{"formula": "NbAgCo4 intermetallic", "sg": "F-43m", "xc": "DFT-PBEsol", "remark": "without LO-TO splitting", "highest zone-center phonon frequency [cm⁻¹]": 387}